Computed values

When SrZn2O3 [Immm] is calculated with GGA-PBEsol, the E_f is -1.89 eV per atom.
When Nb7W6O30 [P3] is calculated with r²SCAN+rVV10, the E_f is -2.45 eV per atom.
When Sr2Ni3Ag4 [Fmmm] is calculated with HSE06, the E_f is -0.01 eV per atom.
We ran GGA-PBEsol on Cu12Sn3Sb [Fmm2] and found that its E_f is -0.01 eV per atom.
When In2AlSb3 [Cmcm] is calculated with HSE06 (remark: doubtful: it includes the strain energy of another functional's geometry), the E_f is 0.01 eV per atom.
When RuAu2O5 [I4mm] is calculated with RPA@r²SCAN, the E_f is -0.16 eV per atom.
We ran PET-OMAD-S (machine-learned potential) on Ti2NbMo5 [P4/mmm] and found that its E_f is -0.10 eV per atom.
We ran r²SCAN on YTaN2O [C2/m] (remark: doubtful: it includes the strain energy of another functional's geometry) and found that its E_f is -2.15 eV per atom.
When Gd3In3Si [Imm2] is calculated with r²SCAN, the E_f is -0.55 eV per atom.
When Au3In2 [Fddd] is calculated with GGA-PBEsol (remark: doubtful: it relaxed to a cell whose proportions differ from the given one's by over 8%), the E_f is -0.10 eV per atom.
When PbZnTe2 [P3m1] is calculated with HSE06, the E_f is -0.41 eV per atom.
When Rh2VAl [Fm-3m] is calculated with RPA@PBEsol (remark: doubtful: it includes the strain energy of another functional's geometry), the E_f is -0.70 eV per atom.
When vacancy-ordered double perovskite Rb2PdBr6 [Fm-3m] is calculated with HSE06+D3(BJ), the E_f is -1.31 eV per atom.
We ran PET-MAD-S 1.6 (machine-learned potential) on Y4Ag4Se3STe4 [Pm] and found that its E_f is -1.30 eV per atom.
We ran MACE-MPA-0 (machine-learned potential) on V5Co [Cmmm] and found that its E_f is -0.10 eV per atom.
We ran GGA-PBEsol on Al6N2P3As [Cm] and found that its E_f is -0.65 eV per atom.